DFT results

With r²SCAN+rVV10, we obtain for Cu substituting for Ni (site 2 of 3) in Sr2Ni4Ga3Sn (C222) (1 in 12) a substitutional energy of 0.20 eV.
With vdW-DF-cx, we obtain for a (001) slab of lithium oxide LiO2 (Pbca) (3.7 Å film) an electron affinity (EA) of 5.45 eV.
With hybrid DFT (HSE06), we obtain for Cd_Na (site 2 of 2) in sodium tantalum bismuth oxide Na2TaBiO6 (R3) (1 in 8) a theoretical highest occupied to lowest unoccupied eigenvalue gap of 0.000 eV.
With MN12-L, we obtain for the barium iridium sulfide Ba4IrS6 (R-3c) (remark: doubtful: the average over energy may be far from the value at the Fermi level itself, and can even change the other way) a density of states N(E) averaged over approximately E_F ± 0.4 eV of 0.586 states/eV per atom.
With r²SCAN+D3(BJ)-ATM, we obtain for an atomically thin sheet of Mo2S3Se (Pmc2_1) (1 layer) a theoretical smallest valence-to-conduction band gap at the same k-point of 1.732 eV.
Calculations on a sheet of InGaSe3 (P21/m) (3 layers) with rVV10 yield a conduction-band effective mass of 0.27 m0.
With PBEsol+DMFT, we obtain for LiNbO3-type MgTiO3 (R3c) a largest paramagnetic-state d-shell local moment at long times of 0.018 μ_B and a maximum short-time (τ = 0) d-shell moment of 1.171 μ_B.
Calculations on NaCl-type SrS with DFT (PBEsol) yield a maximum phonon frequency at Γ (simulation cell) of 217.7 1/cm.
With HISS, we obtain for an atomically thin sheet of SnTeS4 (Pmn2_1) (3 layers) an ionization potential (IP) of 6.49 eV.
Calculations on a (11-20) slab of intermetallic BaSrIrGa (R3m) (8.7 Å film) with HSEsol+SOC yield a work function of 2.73 eV.
Calculations on intermetallic VCr2CoRh4 (I4/mmm) with SevenNet-0 (machine-learned potential) yield a c44 of 83.31 GPa, a maximum phonon frequency at Γ (simulation cell) of 239.2 1/cm, an alloy formation enthalpy from the I4/mmm parent compounds VCr2Rh5 and VCr2Co5 of 40.60 meV/atom, a polycrystalline Poisson's ratio ν (Hill average) of 0.400, a polycrystalline longitudinal sound velocity of 5.305 km s⁻¹ and a polycrystalline shear wave velocity of 2.162 km s⁻¹.
With hybrid DFT (HSE06), we obtain for As substituting for Nb in Sr2AlNbO6 (Fm-3m) (1 in 4) a substitutional energy of 5.90 eV.
With DFT (PBEsol), we obtain for intermetallic Ba2PtAuAl4 (Amm2) a bulk modulus K of 57 GPa.
With DFT (r2SCAN), we obtain for a (100) slab of Ga3NP2 (I-4m2) (5.5 Å film) an ionization potential (IP) of 5.18 eV.
Calculations on the indium aluminum arsenide InAl2As3 (Cc) with DFT (PBEsol) (remark: without LO-TO splitting) yield a maximum zone-center phonon frequency (no LO-TO splitting) of 354 1/cm.
Calculations on Cl_Se in Zn3SSeTe (Imm2) (1 in 5) with hybrid DFT (HSE06) yield a theoretical largest energy gap near the Fermi level of 1.937 eV and a theoretical highest occupied to lowest unoccupied eigenvalue gap of 0.000 eV.
With hybrid DFT (HSE06), we obtain for a (001) slab of calcium lanthanum silicide CaLaSi2 (Cmcm) (13.1 Å film) a theoretical band gap of 0.00 eV.
With r²SCAN+rVV10, we obtain for a (100) slab of intermetallic MgHf2Ni2 (P4/mbm) (3.6 Å film) a density of states N(E) averaged over approximately E_F ± 0.2 eV of 0.815 states/eV per atom.
With PBEsol+DMFT, we obtain for a (110) slab of iron fluoride FeF2 (C2/m) (3.7 Å film) (remark: not the ground state) a largest paramagnetic-state d-shell local moment at long times of 3.920 μ_B and a maximum short-time (τ = 0) d-shell moment of 3.943 μ_B.
Calculations on Ga_Sb^{0} (next to 1 Ga and 3 In) in In3Ga3As4Sb2 (Pm) (24-atom cell) with DFT (r2SCAN) yield an average nearest-neighbor outward relaxation at the defect site of -0.122 angstrom and a maximum displacement of a host atom from its unrelaxed position of 0.177 angstrom.
With hybrid DFT (HSE06), we obtain for Va_Ge^{0} (site 3 of 12) in Ge3Si (Pm) (64-atom cell) a theoretical highest occupied to lowest unoccupied eigenvalue gap of 0.000 eV.
With DFT (PBEsol), we obtain for Sc2AgGa2 (P4/mbm) a bulk modulus K of 92 GPa.
With MS2, we obtain for the scandium aluminum nitride Sc2AlN3 (I4/mmm) a reciprocal of the direction-averaged inverse hole effective mass of 0.356 m0.
Calculations on intermetallic ZrRuIrAl (F-43m) with SG4 yield a lowest optical-branch frequency at the BZ center (negative for an imaginary mode) of 192.1 1/cm.